Calculated properties

Boltzmann equation in the hybrid HSE06 run on Ni5Al6O14 (space group P-1, No. 2) (remark: without scattering by spins) finished: highest-to-lowest directional ratio of lattice thermal conductivity κ_l at 300 K obtained by solving the BTE with HSE06 = 1.27, smallest eigenvalue of κ_lat (HSE06, phonon BTE, T = 300 K) = 10.59 W/(m·K), HSE06 lattice thermal conductivity κ_lat at 300 K, averaged over x, y and z = 12.4 W/(m·K)
hybrid DFT (HSE06) run on lead metatantalate (space group Pm, No. 6) finished: theoretical direct band gap = 4.35 eV
r2SCAN with the gap of HSE06, with independent particles run on LiCuMgGeTe4 (space group I-4, No. 82) finished: imaginary part of the film's refractive index at 248 nm = 1.45, optical constant n of the film at a wavelength of 248 nm = 2.75
DFT (r2SCAN) run on RbAu2PO4 (space group I-42d) finished: net spin moment = 0.00 Bohr magnetons per atom
DFT (r2SCAN) run on Be2PdSe2S (space group P-4m2, No. 115) finished: volume per atom = 17.7 Å3/atom
Boltzmann equation in r2SCAN run on SnAs3 (space group Pnnm, No. 58), temperature: 300 finished: Tr(κ_L)/3 at 300 K from DFT (r2SCAN) and the Boltzmann transport equation = 7.37 W/(m·K), κ_lat along the lowest-conductivity axis (T = 300 K, r²SCAN) = 1.64 W/(m·K), κ_L,max/κ_L,min (r2SCAN, 300 K) = 10.7, mean phonon Γ/ω (r2SCAN, 300 K) = 0.6 %, off-diagonal share of the lattice thermal conductivity at 300 K from r2SCAN Boltzmann transport = 0.91 %
DFT (r2SCAN) run on WRu3(10-13) surface (space group P6_3/mmc, No. 194) finished: vacuum work function = 4.47 eV
DFT (r2SCAN) run on NaSbSe2 (space group Fd-3m, No. 227) finished: net spin moment = 0.00 Bohr magnetons per atom
hybrid DFT (HSE06) run on V2I5Br (space group Pmmn, No. 59) finished: theoretical direct band gap = 1.17 eV
DFT (r2SCAN) run on MgIr2O6 (space group P321, No. 150) finished: enthalpy of formation = -1.26 eV atom⁻¹
DFT (r2SCAN) run on Ca2Ir3In(0001) surface (space group R-3m, No. 166) finished: vacuum work function = 3.12 eV
hybrid DFT (HSE06) run on SrCaMg4BiSb3 (space group P2_1/m, No. 11) finished: theoretical direct band gap = 1.22 eV